With r2SCAN + SOC, we obtain for 21H-SiC in P3m1 a thermopower S (undoped, a direction, 900 K) of -723 uV/K.